melilite-type dibarium magnesium disilicate, tin atom occupying a silicon lattice site (SnSi), site fraction 1/8 by DFT (PBEsol) => computed largest energy gap near the Fermi level 3.681 eV, computed highest occupied to lowest unoccupied eigenvalue gap 3.681 eV [experiment: Ba2MgSi2O7 (phase not stated): band gap = 7.44 eV (approximate, host of Eu-doped phosphor, photoluminescence excitation)]
FeAgPd₅Cu₂ [Fmm2, No. 42] by MACE-MPA-0 (machine-learned potential) => modulus of rigidity (Hill average) 50.94 GPa, Young's modulus (Voigt–Reuss–Hill average) 136.8 GPa, highest Γ-point phonon frequency of the simulation cell 215.8 1/cm, ΔE_mix vs. Fmmm FePd₆Cu₂ and Fmmm FeAg₆Cu₂ -9.380 meV/atom, ν_VRH 0.343, polycrystalline longitudinal elastic wave velocity vl 4.531 km s⁻¹
Mg₂HfGa₅ [P1̄, No. 2], neutral vacant magnesium site (VMg), 32-site supercell by DFT (r2SCAN) => average outward breathing displacement of the defect's nearest neighbours -0.090 Å, largest displacement magnitude among host-lattice atoms 0.343 Å
InGa₂Al₄P₇ [Imm2, No. 44], neutral indium-on-phosphorus antisite defect (InP) (site 7 of 7), relative to the pure elements, supercell of 28 atoms by hybrid DFT (HSE06) (remark: doubtful: it includes the strain energy of another functional's geometry) => E_form 2.98 eV
MgYNi₄ [F4̄3m, No. 216], neutral vacant magnesium site (VMg), 24-site supercell by PBEsol+DMFT => maximum PM-phase persistent d-shell moment 0.147 μB, maximum equal-time d-shell moment 1.008 μB
UCoGa5 [P4/mmm] by HSEsol => N(E) within ~0.4 eV of EF 0.396 states/eV per atom
GaPO₂S₂ [P1, No. 1], antimony atom occupying a sulfur lattice site (SbS) (site 1 of 2), site fraction 1/12 by DFT (PBEsol) => ΔE_sub 2.18 eV
K2AuSb [Cmcm], neutral Sb vacancy, 32-atom cell by DD-r²SCANH (remark: doubtful: the k-mesh, or the interpolation on it, may be too coarse) => computed largest energy gap near the Fermi level 0.810 eV
AuCu₂InS₄ [I4̄2m, No. 121], neutral vacant gold site (VAu), 32-site supercell by rev-vdW-DF2 (remark: doubtful: the average over energy may be far from the value at the Fermi level itself, and can even change the other way) => N(E) within ~0.4 eV of EF 0.643 states/eV per atom
orthorhombic perovskite scandium orthoaluminate, manganese atom occupying a scandium lattice site (MnSc), site fraction 1/8 by DFT (PBEsol) (remark: doubtful: the cell isn't fully relaxed) => ΔE_sub 5.81 eV
PdNi₂Ge₂ [Pm, No. 6], (010) surface plane, d_slab = 9.2 Å by DFT (r2SCAN) => surface energy 1.47 J/m2
Ti3WMo2B4 [Amm2], neutral Mo-on-Ti antisite (12-fold site), 30-atom cell, from the pure elements by DFT (r2SCAN) => E_form 0.58 eV